Computed values

According to DLPNO-CCSD(T)/CBS//B3LYP-D4 plus ωB97M-V/SMD solvation, the aqueous Si(OH)3-H + H2O reaction (Si–H cleavage assisted by NH3) (3 additional explicit waters, etchant concentration 1 mol/L, associative mechanism, alternative to the lowest-energy path located) (remark: this method missed its lab check) has a largest free energy barrier at 25 °C measured from the reactants or any preceding minimum of 93.7 kJ mol⁻¹.

At the HSE level, magnesium substituting for indium near the interface of amorphous HfO2 on amorphous In3GaZn2O8 (d = 1.1 Å from interface 2 into a-In3GaZn2O8, local coordination 6 × O) (remark: one site in one model; involves a charge at which the stack's own anions bond to each other; not converged with the cell's size; this method missed its lab check) shows an effective correlation energy U for defect charge q = 0 of -0.74 eV.

At the HSE level, an O atom (bonded to 2 Si at 1.58 to 1.68 Å with an angle of 159°; 2.6 Å from the defect's centre; 0.6 Å into the amorphous SiO2 from the interface) at a regular Si-Si bond with added F (charge +1; 0.2 Å into the amorphous SiO2 from the interface) in a stack of SiO2 on (001)-oriented Si (remark: one small model of the interface) shows a ground-state O partial charge from intrinsic atomic orbitals of -0.88 e.

According to r²SCAN, Ti-on-Mo substitution at the tetragonal-MoSi2(110)/3C-SiC(111) coincidence interface, Si-terminated on the SiC side (0.71 nm² of interface per solute atom, surface cell ratio 4:9, relative rotation 0.1°, residual SiC strain -2% / -2.3%) (remark: not checked against measurements; an idealized interface, with no sites tried inside the SiC) has an energy change on moving the solute from a substitutional site in bulk MoSi2 to the most stable segregation site of -0.91 eV.

At the HSE06 (partly with r2SCAN force constants) + T-matrix and Boltzmann transport level, W on Al's site in wurtzite AlN (P63mc) (charge +2, 1 unpaired electron, no free-carrier scattering, averaged over directions) (remark: the same calculation in r2SCAN missed its lab check on dopants that give free carriers; the defect's scattering is probably a little low; leaves out scattering by the defect's spin or reorientation; rough, as it's largely extrapolated to long waves; from a small supercell, whose images affect the defect strongly; the force constants are rough) shows a lattice thermal conductivity at 300 K for a defect concentration of 1 × 10²¹ cm⁻³ of 22.1 W/(m K).

At the HSE level, a Si vacancy neighboring S on the O site (VSi–SO) in alpha-quartz silicon(IV) oxide (P3221) (lowest-energy configuration for each charge state) (remark: not checked against measurements) shows a (2+/0) thermodynamic transition level above the valence band edge of 3.92 eV.

According to optB88-vdW//rev-vdW-DF2, the reaction AlF2* → AlF* + F* on Al-terminated NiAl(100) (remark: this method puts whole depositions too far uphill) has a surface reaction energy ΔE, each adsorbate in its own cell of -0.38 eV.

At the r²SCAN level, a substitutional Mg dopant neighboring a substitutional Al dopant (MgC–AlC) in diamond (carbon) (lowest-energy configuration for each charge state) shows a (0/−) thermodynamic transition level above the valence band edge of 1.15 eV, a pressure coefficient of the (0/-1) charge transition level with respect to the valence band edge of 1 meV/GPa and a pressure coefficient of the depth of the (0/-1) charge transition level below the conduction band edge of 4 meV/GPa.

According to ωB97M-V//ωB97X-D3(BJ), an intermediate of the gas-phase ligand exchange ReCl5 + BH3 → ReHCl4 + BH2Cl (triplet, with both the old and the new bonds) (remark: not checked against measurements; strong spin-orbit coupling is left out) has an enthalpy relative to the separated reactants at 298 K of -79.8 kJ mol⁻¹.

At the LAK on r2SCAN+rVV10 geometries level, γ-polytype InSe (R3m) where Cl occupies 3.12% of the Se sites, dopant density 5.3 × 10²⁰ cm⁻³ (layered bulk crystal, neutral dopants repeated periodically, site touching 3 In in the upper half of its layer along z, lattice constants of the undoped crystal (r2SCAN+rVV10), SOC excluded) (remark: not checked against measurements) shows an electron–dopant coupling strength (RMS matrix element × cell volume, Δk = 0.94 Å⁻¹, 0.76 eV from the CB edge) of 92 eV Å³.

At the r2SCAN with half a core hole level, an O atom (neighbours Zn at 1.95 Å (which has 4 O), In at 2.10 Å (5 O), In at 2.17 Å (5 O), Zn at 2.21 Å (5 O)) in amorphous oxide with a metal composition of In:Ga:Zn = 3:1:2 (quenched structure 6, no defects, broadening of 1 eV, energy axis shifted so the ZnO peak matches experiment) (remark: such values missed their lab check; a learned potential made the glass) shows a X-ray absorption onset E_onset at the O K edge (0.25 Mb criterion) of 531.56 eV, a center of mass of the O K-edge XAS spectrum between 528 and 548 eV of 538.43 eV, a photon energy of the 1st of 2 absorption maxima at the oxygen K edge of 535.3 eV and an O K-edge XAS peak position (peak 2 of 2) of 546.0 eV.

At the r²SCAN level, an O atom (bonded to 1 In and 2 Zn at 1.91 to 2.09 Å) in amorphous oxide with a metal composition of In:Ga:Zn = 3:1:1 (quenched structure 8, no defects) (remark: such values missed their lab check; a learned potential made the glass) shows a ¹⁷O quadrupolar coupling constant C_Q of 4.87 MHz and a quadrupolar asymmetry of 0.81.

At the GGA-PBEsol level, polar orthorhombic (Pca21) ZrO2 with Ce on 12.5% of the cation sites ((111) film at -2% biaxial strain, one quasi-random Zr28Ce4O64 cell, uniform polarization reversal with the polar and spacer layers swapping roles) (remark: not checked against measurements) shows a ferroelectric switching energy barrier of 11.5 meV per formula unit, an energy offset of the reversed-polarization state from the starting state, without dopant migration of 4.5 meV per formula unit and a half of the polarisation reversal 2P_s along the c-axis of 46.3 μC cm⁻².

At the rev-vdW-DF2 level, CH3CH2C adsorbed on Si-terminated Mo5Si3(110) shows a net Bader charge of the adsorbate of -1.06 e, a work-function difference between the surface with and without the adsorbate, one adsorbate per 1.01 nm² of -0.22 eV and an upper end of the adsorbate's harmonic vibrational spectrum of 3010 cm-1.

According to BEEF-vdW on rev-vdW-DF2 geometries, an ordered monolayer of the carboxylic acid C7H6O2 (R-COOH → RCOO* + ½ H2, R = phenyl) on bare (110)-oriented tantalum surface (remark: this kind of calculation missed its lab check; at one density or more, a carboxylate has bent over, and binds through its carbon too) has a SAM packing density with the lowest energy per adsorbate (3.72 vs 4.35 vs 5.21) of 3.72 molecules/nm².

According to PBE0-D4//rev-vdW-DF2, solid Al2(C11H23NO3)2(Me)2 (C11H23NO3 has SMILES COCCN(CC(C)(C)[O-])CC(C)(C)[O-]) (molecular crystal, space group P-1, Z = 1 in the primitive cell) (remark: the same calculation in rev-vdW-DF2 missed its lab check on differences between like compounds; melting and decomposition are ignored; this method overstates metal-organics' vapor pressures, on average over tenfold) has a log10(p_vap/Pa) at 25 °C of -5.5, a log10(p_vap/Pa) at 200 °C of 4.1, a log10(p_vap/Pa) at 250 °C of 5.7, a log10(p_vap/Pa) at 300 °C of 7.0 and a subl. temp. (VP = 1 mmHg) of 421 K.

According to DD-PBE0 on HSE06 geometries, Al on the Y site neighboring Al on the Y site (AlY–AlY) in cubic yttrium(III) oxide (Ia-3) (charge -1, spin 1/2, on the Y site with 6 O at a mean 2.28 Å and the Y site with 6 O at a mean 2.28 Å, about C1 symmetry, nucleus: O with 4 Y at 2.23 to 2.35 Å, 4.47 Å from the atom with the most spin) has an a_iso(¹⁷O) of -15.7 MHz, an A_dip(¹⁷O) (A∥ = A_iso + 2A_dip) of -3.68 MHz, a ¹⁷O quadrupolar coupling constant C_Q of -1.05 MHz and a site spin magnetisation (Voronoi-cell integration) of 0.067 electrons.

At the HSE06 ΔSCF level, an O atom (bonded to 2 Si at 1.61 to 1.70 Å with an angle of 160°; 1.7 Å from the defect's centre; at the Si/SiO2 interface at the channel's lower face) at a Si dangling bond (backed by two Si and one O) (charge -1; 0.1 Å into the Si from the Si/SiO2 interface at the channel's lower face) in a stack of Hf0.5Zr0.5O2/SiO2 gate stack on Si(001) (remark: atoms' shifts narrowly missed their lab check; one small model of the interface) shows a XPS binding-energy shift of O 1s from the same atom's defect-free value of -1.09 eV.

At the r2SCAN with half a core hole level, an O atom (of a hydroxyl; neighbours Ga at 1.85 Å (which has 4 O), In at 2.15 Å (6 O); H at 0.974 Å; 0.97 Å from the defect) at interstitial H (charge +1; as a hydroxyl; nearest metals Ga at 2.4 Å, In at 2.6 Å, In at 2.7 Å, In at 3.0 Å and Ga at 3.1 Å) in amorphous In-Ga-O with In:Ga = 1:2 (convolved with a 1 eV broadening function, energies calibrated on the observed peak of ZnO) (remark: such values missed their lab check; a learned potential made the glass) shows a X-ray absorption onset E_onset at the O K edge (0.25 Mb criterion) of 534.15 eV, a center of mass of the O K-edge XAS spectrum between 528 and 548 eV of 540.35 eV and an O K-edge XAS peak position (only peak) of 539.3 eV.

According to DD-RSH-CAM, Si on the O site (SiO) in cassiterite (tin(IV) oxide) (remark: an unsure finite-size correction; the host's gap may be too wide) has a (6+/4+) thermodynamic transition level above the valence band edge of 2.44 eV and a (6+/4+) thermodynamic transition level below the conduction band edge of 1.70 eV.

At the CCSD(T) with measured sublimation enthalpies level, the reaction WO2Cl2(g) + 3/2 N2H4(g) → W(s) + 3/2 N2(g) + 2 HCl(g) + 2 H2O(g) shows an enthalpy change of the reaction at 298 K of -1.06 eV.

According to PBEsol on rescaled r2SCAN geometries, Ar trapped at a vacancy of Si in Ni3Si (Pm-3m) (Ar next to 12 Ni, including the vacancy's formation, Ar taken from Ar gas, removed Si referred to the pure element) (remark: not checked against measurements) has a solution energy without ZPE correction of 8.94 eV and an impurity solution energy after r2SCAN zero-point correction of 8.97 eV.

At the r2SCAN + harmonic transition-state theory level, a Si dangling bond back-bonded to three Si atoms near the HfO2/Si(001) interface (0.6 Å into the Si from interface 1, the upper (001) face of Si against HfO2, total charge 0, reaction: Si-H → bare Si + H on a nearby anion) (remark: one path at one site in one model; only H's modes are counted; no tunnelling; the same calculation in HSE06 missed its lab check) shows a H/D KIE for the forward step at 125 °C of 2.3 and a H/D KIE for the forward step at 400 °C of 1.8.

According to r²SCAN, Ru_Si at the (101) twin boundary of MnP-type NiSi (1 solute atom per 1.01 nm²) (remark: not checked against measurements; may depend strongly on the coverage; the solute relaxes over 1 Å off that site) has an energy change on moving the solute from a substitutional site in bulk NiSi to the most stable segregation site of -1.33 eV.